Computed values

| compound | space group | case | functional | remark | result |
|---|---|---|---|---|---|
| PbAs2O6 | P-31m, No. 162 | p-type conduction | HSE06 + SOC | - | thermopower at 600 K for a doping level of 1e+18 cm⁻³ 592 μV/K; thermopower at 600 K for a doping level of 1e+19 cm⁻³ 395 μV/K; thermopower at 600 K for a doping level of 1e+20 cm⁻³ 208 μV/K; thermopower at 600 K for a doping level of 1e+21 cm⁻³ 87 μV/K |
| CaH2P2O7 | C2/c, No. 15 | electron carriers | HSE06 + SOC | - | thermopower at 600 K for a doping level of 1e+18 cm⁻³ -500 μV/K; thermopower at 600 K for a doping level of 1e+19 cm⁻³ -304 μV/K; thermopower at 600 K for a doping level of 1e+20 cm⁻³ -129 μV/K |
| Sc2GeS4 | Pnma, No. 62 | p-type conduction | HSE06 + SOC | - | thermopower at 600 K for a doping level of 1e+18 cm⁻³ 534 μV/K; thermopower at 600 K for a doping level of 1e+19 cm⁻³ 339 μV/K; thermopower at 600 K for a doping level of 1e+20 cm⁻³ 164 μV/K; thermopower at 600 K for a doping level of 1e+21 cm⁻³ 62 μV/K |
| MoO3 | Pc, No. 7 | p-type conduction | r2SCAN + SOC | - | thermopower at 600 K for a doping level of 1e+18 cm⁻³ 712 μV/K; thermopower at 600 K for a doping level of 1e+19 cm⁻³ 513 μV/K; thermopower at 600 K for a doping level of 1e+20 cm⁻³ 315 μV/K; thermopower at 600 K for a doping level of 1e+21 cm⁻³ 118 μV/K |
| MgIn2S4 | Fd-3m, No. 227 | electron carriers | r2SCAN + SOC | - | thermopower at 600 K for a doping level of 1e+18 cm⁻³ -562 μV/K; thermopower at 600 K for a doping level of 1e+19 cm⁻³ -365 μV/K; thermopower at 600 K for a doping level of 1e+20 cm⁻³ -178 μV/K; thermopower at 600 K for a doping level of 1e+21 cm⁻³ -56 μV/K |
| PbSnTe2 | P4/mmm, No. 123 | electron carriers | HSE06 + SOC | - | thermopower at 600 K for a doping level of 1e+18 cm⁻³ -3 μV/K; thermopower at 600 K for a doping level of 1e+19 cm⁻³ -63 μV/K; thermopower at 600 K for a doping level of 1e+20 cm⁻³ -73 μV/K |
| rhombohedral LaAlO3 | R-3c, No. 167 | electron carriers | r2SCAN + SOC | - | thermopower at 600 K for a doping level of 1e+18 cm⁻³ -605 μV/K; thermopower at 600 K for a doping level of 1e+19 cm⁻³ -408 μV/K; thermopower at 600 K for a doping level of 1e+20 cm⁻³ -217 μV/K; thermopower at 600 K for a doping level of 1e+21 cm⁻³ -70 μV/K |
| MoSeS | P-3m1, No. 164 | electron carriers | HSE06 + SOC | - | thermopower at 600 K for a doping level of 1e+18 cm⁻³ -733 μV/K; thermopower at 600 K for a doping level of 1e+19 cm⁻³ -535 μV/K; thermopower at 600 K for a doping level of 1e+20 cm⁻³ -338 μV/K; thermopower at 600 K for a doping level of 1e+21 cm⁻³ -151 μV/K |
| K3VO2(SO4)2 | P21, No. 4 | p-type conduction | HSE06 + SOC | The holes are so heavy that they may hop rather than move in bands, which the calculation assumes | thermopower at 600 K for a doping level of 1e+18 cm⁻³ 821 μV/K; thermopower at 600 K for a doping level of 1e+19 cm⁻³ 623 μV/K; thermopower at 600 K for a doping level of 1e+20 cm⁻³ 424 μV/K; thermopower at 600 K for a doping level of 1e+21 cm⁻³ 226 μV/K |
| Ag2AlF5 | Immm, No. 71 | p-type conduction | HSE06 + SOC | The holes are so heavy that they may hop rather than move in bands, which the calculation assumes | thermopower at 600 K for a doping level of 1e+18 cm⁻³ 841 μV/K; thermopower at 600 K for a doping level of 1e+19 cm⁻³ 643 μV/K; thermopower at 600 K for a doping level of 1e+20 cm⁻³ 445 μV/K; thermopower at 600 K for a doping level of 1e+21 cm⁻³ 253 μV/K |
| Zn2ScSbO6 | R3 | holes | r2SCAN + SOC | - | thermopower at 600 K for a doping level of 1e+18 cm⁻³ 827 μV/K; thermopower at 600 K for a doping level of 1e+19 cm⁻³ 629 μV/K; thermopower at 600 K for a doping level of 1e+20 cm⁻³ 430 μV/K; thermopower at 600 K for a doping level of 1e+21 cm⁻³ 234 μV/K |
| Ba4InNbO8 | Cmmm, No. 65 | p-type conduction | HSE06 + SOC | - | thermopower at 600 K for a doping level of 1e+18 cm⁻³ 763 μV/K; thermopower at 600 K for a doping level of 1e+19 cm⁻³ 565 μV/K; thermopower at 600 K for a doping level of 1e+20 cm⁻³ 372 μV/K; thermopower at 600 K for a doping level of 1e+21 cm⁻³ 201 μV/K |
| ordered BaTe0.2Se0.8 | Immm, No. 71 | electron carriers | r2SCAN + SOC | - | thermopower at 600 K for a doping level of 1e+18 cm⁻³ -585 μV/K; thermopower at 600 K for a doping level of 1e+19 cm⁻³ -388 μV/K; thermopower at 600 K for a doping level of 1e+20 cm⁻³ -199 μV/K; thermopower at 600 K for a doping level of 1e+21 cm⁻³ -65 μV/K |
| brannerite-type CdV2O6 | C2/m | holes | HSE06 + SOC | - | thermopower at 600 K for a doping level of 1e+18 cm⁻³ 709 μV/K; thermopower at 600 K for a doping level of 1e+19 cm⁻³ 511 μV/K; thermopower at 600 K for a doping level of 1e+20 cm⁻³ 316 μV/K; thermopower at 600 K for a doping level of 1e+21 cm⁻³ 145 μV/K |
| ZnGaAlTe4 | I-4 | electrons | r2SCAN + SOC | - | thermopower at 600 K for a doping level of 1e+18 cm⁻³ -477 μV/K; thermopower at 600 K for a doping level of 1e+19 cm⁻³ -283 μV/K; thermopower at 600 K for a doping level of 1e+20 cm⁻³ -126 μV/K; thermopower at 600 K for a doping level of 1e+21 cm⁻³ -65 μV/K |
| K3Na2LiTeO6 | Cc | holes | HSE06 + SOC | The holes are so heavy that they may hop rather than move in bands, which the calculation assumes | thermopower at 600 K for a doping level of 1e+18 cm⁻³ 811 μV/K; thermopower at 600 K for a doping level of 1e+19 cm⁻³ 613 μV/K; thermopower at 600 K for a doping level of 1e+20 cm⁻³ 414 μV/K; thermopower at 600 K for a doping level of 1e+21 cm⁻³ 218 μV/K |